Calculated properties

Crystal; Symmetry; Case; Theory; Remark; Theoretical band-gap energy [eV]
HgPb3Te4; R3m, No. 160; -; HSE06; -; 1.00
InNaSe2; P-3m1, No. 164; (0001) in-plane biaxial strain of -2%; HSE06; -; 2.02
BiCs4Sb3N4; Cm, No. 8; -; TM; -; 0.00
NbLi3Se2Te2; Cmm2, No. 35; -; DD-r²SCANH; -; 3.42
BiZn3Sr3As2H3; R3, No. 146; under 10 GPa pressure; PBEsol; -; 0.86
InScN2; P2/m, No. 10; -; MGGAC; -; 2.26
K2LiAlH6; Fm-3m; at 4.5 GPa; HSE06; -; 3.88
PdKRbBr4; Pmmm, No. 47; under 3 GPa pressure; HSE06; -; 2.47
IrY2Si; Amm2, No. 38; uniaxial [001] strain of +2%; HISS; -; 0.00
B2NP; P-4m2, No. 115; (110) in-plane biaxial strain of +3%; LDA; -; 0.82
Hf3TiSSe7; P3m1, No. 156; -; vdW-DF-cx; -; 0.00
MgHg2Se2Te; Imm2; -; N12; doubtful: the gap is so narrow that the bands may be crossed or inverted; 0.08
ZnCo2V; P4/mmm, No. 123; applied [110]–[001] shear of +1.5%; PBEsol; -; 0.00
Zn2Pb3Se5; R3m, No. 160; (0001) in-plane biaxial strain of +2%; DD-RSH-CAM; -; 1.29
Ti3Se5Te; P3m1, No. 156; cell parameters taken from Zr3Se5Te; LDA; -; 0.00
Ba4TeO3; Pm-3m, No. 221; -; revPBE0; -; 3.49